{"formula": "WZrSi2O8", "sg": "Pm, No. 6", "xc": "DFT (PBE)", "density of states within about 0.4 eV of the Fermi level [states/eV per atom]": 0.229}
{"formula": "ordered TiSi0.5Ge1.5", "sg": "C2, No. 5", "xc": "revPBE", "density of states within about 0.4 eV of the Fermi level [states/eV per atom]": 0.363}
{"formula": "Ba3TaTi2O9", "sg": "P4/mmm, No. 123", "case": "under biaxial strain of +2% in the (001) plane", "xc": "DFT (PBEsol)", "density of states within about 0.4 eV of the Fermi level [states/eV per atom]": 0.191, "energy relative to the unstrained cell [meV/atom]": 11.00, "mean in-plane stress, positive in tension [GPa]": 6.852}
{"formula": "ordered PdSe1.5S0.5", "sg": "P21, No. 4", "xc": "optB88-vdW", "density of states within about 0.4 eV of the Fermi level [states/eV per atom]": 0.265}
{"formula": "SrMnCO2", "sg": "Pmmm", "case": "+2% uniaxial strain along [100], other dimensions held", "xc": "r2SCAN meta-GGA", "density of states within about 0.4 eV of the Fermi level [states/eV per atom]": 0.147, "largest spin moment on one atom [μB]": 2.679}
{"formula": "mu-Nb6Co7", "sg": "R-3m, No. 166", "xc": "DFT-LDA", "density of states within about 0.4 eV of the Fermi level [states/eV per atom]": 1.276, "largest spin moment on one atom [μB]": 0.000}
{"formula": "Au2WS4", "sg": "Ima2, No. 46", "xc": "rev-vdW-DF2", "density of states within about 0.4 eV of the Fermi level [states/eV per atom]": 0.469, "energy relative to the P-42m order [meV/atom]": 202.1}
{"formula": "HfTi2TaO8", "sg": "Imm2, No. 44", "case": "in the unit cell of HfTi2VO8", "xc": "r2SCAN+rVV10", "density of states within about 0.4 eV of the Fermi level [states/eV per atom]": 0.292, "spin polarisation near the Fermi level [%]": 73.43, "largest spin moment on one atom [μB]": 0.456}
{"formula": "SnSi2", "sg": "C2/m", "case": "on the lattice of GeSi2", "xc": "vdW-DF", "density of states within about 0.4 eV of the Fermi level [states/eV per atom]": 0.108}
{"formula": "Pt2Ge", "sg": "Pnma, No. 62", "xc": "DFT (PBEsol)", "density of states within about 0.4 eV of the Fermi level [states/eV per atom]": 0.240}
{"formula": "Mg10TlIn", "sg": "C2, No. 5", "case": "(001) plane strained biaxially by -3.6%, remaining dimensions unchanged", "xc": "DFT (PBEsol)", "density of states within about 0.4 eV of the Fermi level [states/eV per atom]": 0.368, "energy relative to the unstrained cell [meV/atom]": 19.40, "mean in-plane stress, positive in tension [GPa]": -4.160}
{"formula": "WZr3SeTe7", "sg": "Pm, No. 6", "xc": "r2SCAN+rVV10", "density of states within about 0.4 eV of the Fermi level [states/eV per atom]": 0.482}
{"formula": "YFe4Al8", "sg": "I4/mmm, No. 139", "case": "under biaxial strain of -1.6% in the (001) plane", "xc": "DFT (PBEsol)", "density of states within about 0.4 eV of the Fermi level [states/eV per atom]": 0.578, "spin polarisation near the Fermi level [%]": -23.97, "largest spin moment on one atom [μB]": 1.284, "mean in-plane stress, positive in tension [GPa]": -5.317}
{"formula": "Hf2NbTi5Si8", "sg": "Pmm2, No. 25", "case": "under biaxial strain of -2.4% in the (010) plane", "xc": "DFT (PBEsol)", "density of states within about 0.4 eV of the Fermi level [states/eV per atom]": 0.595, "energy relative to the unstrained cell [meV/atom]": 8.217, "mean in-plane stress, positive in tension [GPa]": -3.115}
{"formula": "Mg2AsO5", "sg": "Pnnm, No. 58", "case": "uniaxial strain ∥ [010]: -3%", "xc": "DFT (PBEsol)", "remark": "doubtful", "density of states within about 0.4 eV of the Fermi level [states/eV per atom]": 0.481}
{"formula": "TaW2MoS8", "sg": "Pmm2, No. 25", "xc": "GFN1-xTB (tight binding)", "density of states within about 0.4 eV of the Fermi level [states/eV per atom]": 0.279, "shear modulus (Hill average) [GPa]": 30.62, "Young's modulus (Hill average) [GPa]": 78.62}
{"formula": "CsK2", "sg": "P63/mmc, No. 194", "case": "under biaxial strain of -2% in the (0001) plane", "xc": "DFT-LDA", "density of states within about 0.4 eV of the Fermi level [states/eV per atom]": 0.825, "mean in-plane stress, positive in tension [GPa]": -0.171}
{"formula": "Sb", "sg": "Pm-3m, No. 221", "xc": "PBE+D3(BJ)", "remark": "doubtful", "density of states within about 0.4 eV of the Fermi level [states/eV per atom]": 0.493, "energy relative to the R-3m structure [meV/atom]": 45.53}
{"formula": "orthorhombic FeSe", "sg": "Cmme, No. 67", "case": "under biaxial strain of +1.5% in the (001) plane", "xc": "rVV10", "density of states within about 0.4 eV of the Fermi level [states/eV per atom]": 0.649, "largest spin moment on one atom [μB]": 1.997, "energy relative to the unstrained cell [meV/atom]": 1.569, "mean in-plane stress, positive in tension [GPa]": 0.916}
{"formula": "Ta6Co7 mu phase", "xc": "DFT (PBEsol)", "density of states within about 0.4 eV of the Fermi level [states/eV per atom]": 1.117}
{"formula": "Sc3HfCu8", "sg": "R3m, No. 160", "case": "in the unit cell of Sc3HfIr8", "xc": "PBE+rVV10L", "density of states within about 0.4 eV of the Fermi level [states/eV per atom]": 0.972}
{"formula": "Ni3Au4", "sg": "Cm", "case": "spins ferromagnetic", "xc": "DFT (PBEsol)", "density of states within about 0.4 eV of the Fermi level [states/eV per atom]": 1.155, "spin polarisation near the Fermi level [%]": -36.35, "largest spin moment on one atom [μB]": 0.468}
{"formula": "Be2Os", "sg": "P63/mmc, No. 194", "case": "in the unit cell of Be2Fe", "xc": "PW91", "density of states within about 0.4 eV of the Fermi level [states/eV per atom]": 0.423}
{"formula": "Pt3NiGe2Si2", "sg": "Pm, No. 6", "case": "uniaxial ε_[001] = +2.4%, ε⊥ = 0", "xc": "r2SCAN meta-GGA", "density of states within about 0.4 eV of the Fermi level [states/eV per atom]": 0.299, "energy relative to the unstrained cell [meV/atom]": 5.943, "uniaxial stress, positive in tension [GPa]": 5.029}